First-principles data

| crystal | symmetry | functional | result |
|---|---|---|---|
| HfZrAu6 | Pmm2 | r²SCAN | plasma frequency 4.51 eV; rms Fermi velocity 5.68 ×10⁵ m/s; resistivity times mean free path 14.4 ×10⁻¹⁶ Ω m²; lowest plasma frequency 3.65 eV; highest plasma frequency 5.47 eV; resistivity times mean free path along best axis 9.76 ×10⁻¹⁶ Ω m² |
| LaCu2 | P6/mmm | r²SCAN | plasma frequency 5.28 eV; rms Fermi velocity 6.24 ×10⁵ m/s; resistivity times mean free path 11.4 ×10⁻¹⁶ Ω m²; lowest plasma frequency 4.34 eV; highest plasma frequency 5.70 eV; resistivity times mean free path along best axis 9.96 ×10⁻¹⁶ Ω m² |
| HfRh2Al5 | I4/mmm | r²SCAN | mean interband ε2 from 800 to 2500 nm 25 |
| Ba2Au3Ga | Pmm2 | r²SCAN | permittivity at 633 nm (ε1) -5.2; permittivity at 633 nm (ε2) 9.3 |
| Bi2AsP | R3m | HSE | theoretical band gap 0.00 eV |
| Rb3TlF6 | I4/mmm | r²SCAN | distance to the next valence band 0.51 eV |
| NaSn2 | C2/m | r2SCAN shifted to the HSE06 gap | refractive index at 589 nm (along b) 3.39; refractive index at 589 nm (at 5° from a) 4.60; refractive index at 589 nm (nearly perpendicular to the ab plane) 4.27 |
| PdCuSn2 | P-3m1 | r²SCAN | energy of formation -0.25 eV/atom |